Calculated properties

Calculations on the (111) surface of CaNiGe2 (Cmcm) (no spin) with r2SCAN meta-GGA yield a specific surface energy of 1.0 J/m2. Calculations on InGeSe(0001) (R-3m) with the study of adsorption in HSE06+D4 (starting from r2SCAN's structures) yield an adsorption energy ΔE_O calculated with HSE06+D4 of 2.77 eV, an adsorption energy ΔE_S calculated with HSE06+D4 of 1.66 eV and a HSE06+D4 adsorption energy difference (O minus S) of 1.101 eV. With r2SCAN meta-GGA, we obtain for the (201) surface of ScZr4N4 (C2/m) a specific surface energy of 1.8 J/m2. Calculations on hexagonal Ni3Sn with r2SCAN meta-GGA yield an rms Fermi velocity of 3.92 10⁵ m/s, a Drude plasma frequency for E ∥ a of 3.37 eV, an ωp,b of 3.37 eV and a plasma frequency for light polarized along c of 5.25 eV. Calculations on K2PdSe2 (Immm) with HISS yield a computed HISS band gap of 1.95 eV and an offset of the lowest direct gap above the band gap calculated with HISS of 0.86 eV. With DFT (PBEsol), we obtain for the (021) surface of TaBe (Cmcm) a specific surface energy of 3.1 J/m2. Calculations on the Zn_Ga defect in monocalcium gallate (P21/c) with the study of a defect in DD-RSH-CAM (with r2SCAN's lattice and size correction) yield a DD-RSH-CAM donor ionization energy of 4.51 eV, an EA − E_VBM of the defect (DD-RSH-CAM) of 3.02 eV and a DD-RSH-CAM energy separation between the deepest defect level and the nearer of the VBM and CBM of 3.02 eV. Calculations on a (0 0 1)-oriented surface of Zr2Te (zirconium telluride) (C2/m) with r2SCAN meta-GGA (remark: on (001), with the saddle 0.17 eV below the gas) yield a H2O dissociation barrier starting from the gas-phase molecule at the r2SCAN level of 0.00 eV. Calculations on Ca23Ge4VO32 (Cmmm) with HSE06 hybrid DFT yield a formation energy per atom of -2.7 eV per atom. With HSE06 hybrid DFT, we obtain for ZrTeS (P21/m) a computed direct gap Eg^dir of 0.64 eV. Calculations on a (0 1 2)-oriented surface of Sr3Ni4Cu2P6 (strontium nickel copper phosphide) (Immm) (no spin) with r2SCAN meta-GGA yield a specific surface energy of 0.8 J/m2. With r2SCANh, we obtain for Na4TeO5 (P-1) a net magnetization of 0.0 μ_B/atom.